With HSE06, we obtain for Mo substituting for Sn in Cu3Sn (P63/mmc) (1 in 6) an energy of substitution of 3.10 eV.
With PBEsol, we obtain for Sc3RhGa3Si2 (P-62m, no. 189) (remark: without LO-TO splitting) a highest-frequency Γ mode without LO–TO splitting of 338 cm⁻¹.
With r2SCAN+D4, we obtain for iodine substituting for sulfur (site 2 of 3) in Cu2ZnSiS4 (Pmn21, no. 31) (1/16 substitution) an energy of substitution of 2.95 eV.
Calculations on Ba2ZnO3 (C2/c) with HISS yield a calculated largest Eg near the Fermi energy of 5.278 eV and a calculated energy separation between the highest filled and lowest empty states of 5.278 eV.
With r2SCAN+D3(BJ)-ATM, we obtain for N substituting for C (next to 4 Si) in HfWSi2C4 (P3m1) (1 in 16) an energy of substitution of -1.25 eV.
With rev-vdW-DF2, we obtain for Pt3PdSe8 (R-3m, no. 166) an enthalpy of formation of -0.31 eV/atom.
With HSE06+D3(BJ), we obtain for an atomically thin sheet of PbMn2Br6 (C2/m, no. 12) (1 monolayer) (remark: doubtful) a hole effective mass (harmonic mean over directions) of 2.117 m0.
Calculations on AlGa5P2As4 (C2/m, no. 12) with MGGAC yield an electronic DOS in a window of about ±0.4 eV centered on the Fermi energy of 0.421 states/eV per atom.
With PBEsol, we obtain for the (010) Ni2InTe surface (Pbcm, no. 57) (film 10.2 angstroms in thickness) a surface energy per unit area of 0.94 J m-2.
With MS-PBEl, we obtain for a neutral vacancy on the actinium sublattice in MgAc2O4 (I4/mmm, no. 139) (35-atom simulation cell, with respect to the elemental phases) (remark: doubtful: it includes the strain energy of another functional's geometry) a formation enthalpy of 10.60 eV.
With HSE06, we obtain for MgPb2SSe2 (Imm2, no. 44) a cell volume per atom of 25.5 Å^3/atom.
Calculations on NiIn2 (Fm-3m) with PBEsol yield a bulk modulus K of 94 GPa.